Simulation summary

Ta₂Ti₄C₅ [C2/m], oxygen in an interstitial position | r2SCAN | binding energy Eb of one inserted O atom: 4.61 eV | ΔV_rel(O_i): -0.6 Å3 | change in total magnetization of the cell upon insertion of one O atom: 0.00 μ_B